formula	symmetry	system	functional	remark	result	lab value
Co	Fm3̄m	(100) facet, assuming the surface does not reconstruct	PBEsol	not checked against measurements	surface energy 2.9 J/m2	Co (Fm-3m): mean surface energy = 1.95 J/m² (solid at melting point)
6-cation-layer rutile (P42/mnm) SnO₂(110) slab in vacuum	-	bare 2×1 slab	r²SCAN+rVV10	not checked against measurements	surface energy (mean of both faces) 1.5 J/m2; energy relative to the bulk rutile (P42/mnm) phase 343.8 meV per cation; magnitude of the difference between its faces' vacuum levels 0.00 eV	-
10-cation-layer rutile (P42/mnm) TiO₂(001) slab in vacuum	-	2×2 supercell, 8 HF adsorbed on each surface per 84 Å² cell	PBEsol on r²SCAN+rVV10 geometries	not checked against measurements	surface energy (mean of both faces, relative to the crystal and free HF at 0 K) -1.0 J/m2; energy change from the bare film (per HF taken up, negative if favorable) -1.527 eV	-
N1 Ti1	Fm3̄m	(243) facet, N-ended (111) vicinal, unreconstructed, ground-state edge termination (PBEsol, chemical potentials halfway between the elemental limits), lowest-coordinated N with CN = 3, 1 N atom missing per step period relative to bulk plus terraces	r²SCAN+rVV10 on rescaled PBEsol geometries	not checked against measurements	surface energy (chemical potentials midway between the pure elements' limits) 3.0 J/m2	-
free-standing 6-cation-layer (011̄1) slab of hexagonal P-3m1 La₂O₃	-	2×1 slab with HF adsorbed on both sides, 3 per 55 Å² on each, indexed to a 3.9 × 3.9 × 6.1 Å cell	one-shot HSE06 on r²SCAN+rVV10 orbitals and geometries	not checked against measurements	surface energy (mean of both faces, relative to the crystal and free HF at 0 K) -1.0 J/m2; energy relative to the bulk hexagonal (P-3m1) phase and free HF at 0 K -296.5 meV per cation; energy change from the bare film (per HF taken up, negative if favorable) -1.953 eV	-
freestanding (0001)-oriented film of wurtzite GaN (P63mc, 7 cation layers thick)	-	2×2 supercell, 3 OH⁻ adsorbed on the positive surface and as many H⁺ on the negative surface per 35 Å² cell	PBEsol on r²SCAN+rVV10 geometries	not checked against measurements	surface energy (mean of both faces, relative to the crystal and free H2O at 0 K) 0.2 J/m2; energy relative to the bulk wurtzite (P63mc) phase and free H2O at 0 K 37.8 meV per cation; energy change from the bare film (per pair of charges put on the faces, taking up H2O, negative if favorable) -4.194 eV	-
Ti	P63/mmc	(0 1 -1 11) surface, unreconstructed, vicinal to (0001)	LDA on rescaled PBEsol geometries	not checked against measurements	surface energy 2.3 J/m2	-
a free-standing (010) film of 6 cation layers cut from polar orthorhombic (Pca21) ZrO2	-	polar axis c, with 2 NH3 taken up on each face per 27 Å² cell	r²SCAN+rVV10	not checked against measurements	surface energy (mean of both faces, relative to the crystal and free NH3 at 0 K) 0.5 J/m2; energy relative to the bulk monoclinic (P21/c) phase and free NH3 at 0 K 165.1 meV per cation	-